Calculated properties

compound, case, method, remark, result
α-cristobalite SiO2(101) with 4.9 F per nm², "ligand transfer F* + BBr3 → Br* + BFBr2, which hands Br to a top Si atom (originally bonded to 3 O and 1 F), 1.63 nm² cell", rev-vdW-DF2//r2SCAN+rVV10, r2SCAN+rVV10 missed its lab check on barriers, ΔE‡ relative to the adsorbed state 1.36 eV; apparent activation barrier relative to the separated reactants 1.07 eV; ETS − E_products(ads) 1.44 eV; overall barrier including desorption (largest rise from any state to a later one) 1.36 eV
beta-silicon nitride, "C–C complex (CN–CSi), charge +2, C1 but nearly Cs symmetry, local vibrational mode: the 2nd highest of 3", DFT-r2SCAN, -, harmonic wavenumber 1286 1/cm; ω_harm (both defect ¹²C → ¹³C) 1256 1/cm
"Mo(CO)₂(ads) on Si-terminated MoSi₂(112), tetragonal phase", -, rev-vdW-DF2, -, Bader charge on the adsorbate (net) -0.05 e; ΔΦ upon adsorption (1 adsorbate per 1.24 nm²) 0.53 eV; highest harmonic wavenumber of the adsorbate 1962 1/cm
gaseous InFBr2, name: dibromofluoroindium, ωB97M-V//ωB97X-D3(BJ), -, positive-ion energy change on relaxing from the neutral's geometry -0.67 eV; energy change on structural relaxation of the anion after vertical electron attachment -1.19 eV